Calculated properties

B3LYP-D4/C-PCM with no outer waters predicts that [Fe(NH₃)₂(OH)(H₂O)₃]²⁺ in aqueous solution (octahedral, spin multiplicity 6) has a harmonic frequency of the highest-energy normal mode of 3822 cm⁻¹. B3LYP-D4/C-PCM with no outer waters gives aqueous [CrCl(OH)2(H2O)3] (octahedral, quartet) a harmonic frequency of the highest-energy normal mode of 3816 cm⁻¹. B3LYP-D4/C-PCM with no outer waters predicts that aqueous [Hf(HO2)2(O2)(OH)2]²⁻ (distorted pentagonal bipyramidal, singlet, ligand bound by 4 O and 1 OH, protonated at O and coordinated O; ligand, in any protonation state: peroxide) has a harmonic frequency of the highest-energy normal mode of 3845 cm⁻¹. B3LYP-D4/C-PCM with no outer waters predicts that the [Co(HO₂)(H₂O)₅]⁺ cation in water (octahedral, quartet, ligand bound by 1 O, protonated at O; ligand, in any protonation state: peroxide) has a harmonic frequency of the highest-energy normal mode of 3831 cm⁻¹. B3LYP-D4/C-PCM with no outer waters gives [Bi(NH₂OH)(H₂O)₇]3+ in water (dodecahedral, singlet, ligand bound by 1 O on N, protonated at amine N; ligand, in any protonation state: hydroxylamine) a harmonic frequency of the highest-energy normal mode of 3829 cm⁻¹. B3LYP-D4/C-PCM with no outer waters predicts that the aqueous C₅H₁₂NO₂S⁺ ion (singlet, protonated at amine N and carboxyl O; ligand, in any protonation state: L-methioninate) has a harmonic frequency of the highest-energy normal mode of 3687 cm⁻¹. B3LYP-D4/C-PCM with no outer waters gives [Fe(CH₂N₄)(OH)(H₂O)₄]²⁺ in aqueous solution (octahedral, sextet, ligand bound by 1 ring N, protonated at ring N; ligand, in any protonation state: tetrazolate) a harmonic frequency of the highest-energy normal mode of 3812 cm⁻¹. B3LYP-D4/C-PCM with no outer waters predicts that aqueous [Ru(C8H5O4)(OH)(H2O)4]⁺ (octahedral, doublet, ligand bound by 1 carboxyl O, protonated at carboxyl O; ligand, in any protonation state: phthalate) has a harmonic frequency of the highest-energy normal mode of 3789 cm⁻¹. B3LYP-D4/C-PCM with no outer waters gives [Zn(HPO₄)(H₂O)₅] (solvent: water) (octahedral, singlet, ligand bound by 1 phosphoryl O, protonated at phosphoryl O; ligand, in any protonation state: phosphate) a harmonic frequency of the highest-energy normal mode of 3829 cm⁻¹. B3LYP-D4/C-PCM with no outer waters predicts that [Ti(C₂H₅O₂)(OH)₃] (solvent: water) (distorted trigonal bipyramidal, singlet, ligand bound by 1 alcohol O and 1 alcohol OH, protonated at coordinated alcohol O; ligand, in any protonation state: ethylene glycol) has a harmonic frequency of the highest-energy normal mode of 3806 cm⁻¹. B3LYP-D4/C-PCM with no outer waters predicts that the aqueous species MoO₂F₃(H₂O)⁻ (distorted octahedral, S = 0) has a harmonic frequency of the highest-energy normal mode of 3834 cm⁻¹. B3LYP-D4/C-PCM with no outer waters gives aqueous [VO2(OH)2]⁻ (tetrahedral, singlet) a harmonic frequency of the highest-energy normal mode of 3784 cm⁻¹. B3LYP-D4/C-PCM with no outer waters predicts that the [PbCl(H₂O)₃]⁺ cation in water (distorted seesaw, singlet) has a harmonic frequency of the highest-energy normal mode of 3825 cm⁻¹. B3LYP-D4/C-PCM with no outer waters gives aqueous [In(NH3)(H2O)5]³⁺ (octahedral, singlet) a harmonic frequency of the highest-energy normal mode of 3794 cm⁻¹. B3LYP-D4/C-PCM with no outer waters gives the aqueous species MoF(OH)₄(H₂O)⁻ (distorted octahedral, triplet) a harmonic frequency of the highest-energy normal mode of 3831 cm⁻¹. B3LYP-D4/C-PCM with no outer waters predicts that aqueous [Zr(C2H3O2)2(OH)2(H2O)] (distorted pentagonal bipyramidal, singlet, ligand bound by 4 carboxyl O; ligand, in any protonation state: acetate) has a harmonic frequency of the highest-energy normal mode of 3834 cm⁻¹. B3LYP-D4/C-PCM with no outer waters gives the aqueous species CoCl₃(H₂O)₃⁻ (distorted octahedral, quartet) a harmonic frequency of the highest-energy normal mode of 3795 cm⁻¹. B3LYP-D4/C-PCM with no outer waters gives the [Zn(C₅H₇O₂)(H₂O)₄]⁺ cation in water (octahedral, singlet, ligand bound by 2 carbonyl O; ligand, in any protonation state: acetylacetonate) a harmonic frequency of the highest-energy normal mode of 3830 cm⁻¹. B3LYP-D4/C-PCM with no outer waters predicts that [Ba(C₂H₆O₇P₂)(H₂O)₆] (solvent: water) (distorted capped square antiprismatic, singlet, ligand bound by 1 alcohol OH and 2 phosphoryl O, protonated at coordinated alcohol O and phosphoryl O ×2; ligand, in any protonation state: 1-hydroxyethane-1,1-diphosphonate) has a harmonic frequency of the highest-energy normal mode of 3851 cm⁻¹. B3LYP-D4/C-PCM with no outer waters predicts that [Ru(NH₃)(OH)₄(H₂O)] (solvent: water) (oct., spin mult. 3) has a harmonic frequency of the highest-energy normal mode of 3801 cm⁻¹. B3LYP-D4/C-PCM with no outer waters predicts that [Ni(C₃H₄N₂)(H₂O)₅]²⁺ in aqueous solution (octahedral, triplet, ligand bound by 1 ring N, protonated at ring N; ligand, in any protonation state: pyrazole) has a harmonic frequency of the highest-energy normal mode of 3825 cm⁻¹. B3LYP-D4/C-PCM with no outer waters predicts that aqueous [GeCl3(OH)] (tetrahedral, singlet) has a harmonic frequency of the highest-energy normal mode of 3733 cm⁻¹. B3LYP-D4/C-PCM with no outer waters predicts that [Mn(C₂H₈N₂)(H₂O)₄]²⁺ in aqueous solution (octahedral, sextet, ligand bound by 2 amine N; ligand, in any protonation state: ethylenediamine) has a harmonic frequency of the highest-energy normal mode of 3834 cm⁻¹. B3LYP-D4/C-PCM with no outer waters predicts that aqueous [Sb(C2H4NO2)(OH)2(H2O)] (roughly square pyramidal, singlet, ligand bound by 1 amine N and 1 carboxyl O; ligand, in any protonation state: glycinate) has a harmonic frequency of the highest-energy normal mode of 3840 cm⁻¹. B3LYP-D4/C-PCM with no outer waters gives aqueous [Ta(C3H2O4)(C3H3O4)(OH)2(H2O)] (distorted octahedral, singlet, ligand bound by 3 carboxyl O, protonated at carboxyl O; ligand, in any protonation state: malonate) a harmonic frequency of the highest-energy normal mode of 3830 cm⁻¹. B3LYP-D4/C-PCM with no outer waters gives [HfF₂(OH)₄]²⁻ in aqueous solution (geometry: octahedral, multiplicity: 1) a harmonic frequency of the highest-energy normal mode of 3841 cm⁻¹. B3LYP-D4/C-PCM with no outer waters predicts that the aqueous species HfCl₃(OH)₂(H₂O)⁻ (geometry: octahedral, multiplicity: 1) has a harmonic frequency of the highest-energy normal mode of 3853 cm⁻¹. B3LYP-D4/C-PCM with no outer waters gives [In(C₃H₄N₂)(H₂O)₅]3+ in water (octahedral, singlet, ligand bound by 1 ring N, protonated at ring N; ligand, in any protonation state: imidazole) a harmonic frequency of the highest-energy normal mode of 3794 cm⁻¹. B3LYP-D4/C-PCM with no outer waters predicts that aqueous [Al(C2H3O2)2(H2O)4]⁺ (octahedral, singlet, ligand bound by 2 carboxyl O; ligand, in any protonation state: acetate) has a harmonic frequency of the highest-energy normal mode of 3810 cm⁻¹. B3LYP-D4/C-PCM with no outer waters gives [Ru(C₃H₃O₄)(H₂O)₄]²⁺ in aqueous solution (octahedral, doublet, ligand bound by 2 carboxyl O, protonated at carboxyl O; ligand, in any protonation state: malonate) a harmonic frequency of the highest-energy normal mode of 3786 cm⁻¹. B3LYP-D4/C-PCM with no outer waters gives aqueous [HfF3(OH)2(H2O)]⁻ (octahedral, singlet) a harmonic frequency of the highest-energy normal mode of 3846 cm⁻¹. B3LYP-D4/C-PCM with no outer waters predicts that aqueous [Ta(SO4)2(OH)(H2O)3] (dodecahedral, singlet, ligand bound by 4 sulfuryl O; ligand, in any protonation state: sulfate) has a harmonic frequency of the highest-energy normal mode of 3793 cm⁻¹.